| formula | case | theory | remark | result |
|---|---|---|---|---|
| grain-boundary diffusion of C in the Σ9 (114)[11̄0] symmetric tilt boundary of bcc Mo | - | DFT (PBEsol) | the same calculation in r2SCAN missed its lab check | interstitial C E_m ∥ [11̄0] 1.77 eV; interstitial C E_m ∥ [221̄] 3.57 eV |
| C diffusion in the Σ9 symmetric tilt grain boundary of fcc Ag with (221) boundary plane and [11̄0] tilt axis | - | r2SCAN meta-GGA | this method missed its lab check | interstitial C E_m ∥ [11̄0] 0.24 eV; interstitial C E_m ∥ [114̄] 0.79 eV |
| C diffusion in the Σ9 symmetric tilt grain boundary of fcc Au with (221) boundary plane and [11̄0] tilt axis | - | RPBE | the same calculation in r2SCAN missed its lab check | interstitial C E_m ∥ [11̄0] 0.45 eV; interstitial C E_m ∥ [114̄] 0.61 eV |
| C diffusion along the coincidence interface of Rh(111) with two sheets of graphene | matched at 13:16 surface cells, rotated by 13.9°, graphene strained by -1.6% and -1.6% | rev-vdW-DF2 | the same calculation in r2SCAN missed its lab check; an idealized interface | interstitial C E_m ∥ [1̄01] 0.82 eV; interstitial C E_m ∥ [12̄1] 0.82 eV |
| C diffusion along the Cu(111)/Mo(110) coincidence interface | matched at 10:8 surface cells, rotated by 5.3°, Mo strained by 0.3% and -1.7% | RPBE | the same calculation in r2SCAN missed its lab check; an idealized interface | interstitial C E_m ∥ [1̄01] 0.98 eV; interstitial C E_m ∥ [12̄1] 1.22 eV |